Simulation summary

HSE06 gives an O interstitial (Oᵢ) in 4H-carborundum (P6₃mc, #186) (4H polytype, charge -1, spin 1/2, about Cs symmetry, nucleus: C with 4 Si at 1.88 to 1.90 Å, 3.6 Å from the atom with the most spin) (remark: this charge is never the stable one; probably depends on the cell's size) a ¹³C isotropic hyperfine parameter a_iso of 32.5 MHz, a dipolar ¹³C hyperfine coupling constant T (A∥ = a_iso + 2T) of 0.32 MHz, a spin density integrated over the atom's Voronoi cell of 0.007 electrons, an atomic s spin population ρs (PAW sphere) of 0.004 electrons and an integrated p spin density inside the atomic PAW sphere of 0.001 electrons.
DD-PBE0 on HSE06 geometries gives Cl on C's site in C (Fd-3m) (charge -1, spin 1, about C2v symmetry, nucleus: C with 4 C at 1.53 to 1.55 Å, 2.33 Å from the atom with the most spin, mean of 4 alike) a ¹³C isotropic hyperfine parameter a_iso of 18.4 MHz, a dipolar ¹³C hyperfine coupling constant T (A∥ = a_iso + 2T) of 1.42 MHz and a spin density integrated over the atom's Voronoi cell of 0.029 electrons.